Simulation summary

1. HfTiV2O8 (C222): GGA-PBE (remark: doubtful: it includes the strain energy of another functional's geometry) mixing energy relative to TiVO4 and HfVO4 in the I-4m2 structure 0.625 meV/atom